monoclinic ordered Sn₀.₇₅Ge₀.₂₅O [#12], at 1.5 GPa by rev-vdW-DF2 → electron band mass 0.35 m_e
monoclinic KLiNb₂O₆ [#5] by rSCAN (remark: doubtful) → electron band mass 2.89 m_e
ScIn2GaO6 [R3] by PBE → electron band mass 0.28 m_e
orthorhombic Ca₂ZrSnO₆ [#38] by PBEsol → electron band mass 0.41 m_e
rhombohedral ScSb₃STe₅ [#160] by LDA → electron band mass 0.20 m_e
BaSrHfZrO6 [Pmmm], +0.75% shear strain between [001] and [010] by PBEsol (remark: doubtful: the cells may differ in a second way, such as a distortion that only some of them made, so their differences needn't come from the stated change) → electron band mass 0.48 m_e
ottemannite Sn₂S₃, +0.75% shear strain between [010] and [001] by PBE (remark: doubtful) → electron band mass 0.51 m_e
hexagonal NaLiBa₂As₂ [#189] by BLYP → electron band mass 0.22 m_e
hexagonal ordered In₀.₅Ga₀.₅S [#187] by PBE+D3 → electron band mass 0.16 m_e
monoclinic ordered Mg₀.₅Zn₀.₅O [#12], on the lattice of MgMnO2 by r2SCAN+rVV10 → electron band mass 0.28 m_e
orthorhombic Ga₃P₂As [#44] by PBE+D3(BJ) (remark: doubtful) → electron band mass 0.09 m_e
tetragonal GaAl₂Sb₃ [#119] by PBE → electron band mass 0.08 m_e
rhombohedral Bi₂Te₃ [#166], -1.5% biaxial strain in the (0001) plane by WC (remark: doubtful: the gap is so narrow that the bands may be inverted) → electron band mass 0.08 m_e [observed: unstrained Bi2Te3 (tetradymite, R-3m): electron mass = 0.58 m_e (density-of-states)]
monoclinic HfSi₅N₈ [#6] by PBEsol → electron band mass 0.91 m_e
tetragonal BaSrHfTiO₆ [#129], -2.25% biaxial strain in the (001) plane, other dimensions held by PBEsol (remark: doubtful) → electron band mass 0.61 m_e
trigonal GeBi₄Te₇ [#164] by LDA → electron band mass 0.11 m_e [observed: electron mass = 0.27 m_e (298 K, conductivity mass, strongly degenerate n-type, plasma-edge reflectivity)]
tetragonal AuBr [#138] by PBE+D3(BJ) → electron band mass 0.68 m_e
rhombohedral ordered Cd₀.₂Zn₀.₈Se [#160], -1.5% biaxial strain in the (0001) plane by PBEsol → electron band mass 0.08 m_e
tetragonal Pb₂HfTiO₆ [#87] by mBJ (remark: doubtful) → electron band mass 1.18 m_e
NaBr [Fm-3m], on the lattice of AgBr by LDA → electron band mass 0.28 m_e
Li3N [P6/mmm] by PBEsol (remark: doubtful) → electron band mass 0.31 m_e
K5CuSb2 [R-3m], -2.4% biaxial strain in the (0001) plane by vdW-DF-cx → electron band mass 0.21 m_e
trigonal HgBeS₂ [#156] by PBEsol → electron band mass 0.14 m_e
orthorhombic CuBiPCl [#31] by PW91 → electron band mass 0.31 m_e